Computed values

| compound | symmetry | case | theory | remark | activation energy for migration in the (001) plane neglecting zero-point energy [eV] | ZPE-corrected diffusion barrier in the (001) plane [eV] |
|---|---|---|---|---|---|---|
| AlTi2N | P63/mmc, No. 194 | interstitial F diffusion | r²SCAN | not checked against measurements | 1.19 | 1.18 |
| IrSi | Pnma, No. 62 | interstitial He diffusion, along the migration path, He displaces a host Si atom and occupies its site | r²SCAN | not checked against measurements; the barrier within one plane is at rougher settings; one hop wasn't confirmed by a DFT saddle, so a barrier may be higher | 1.38 | 1.34 |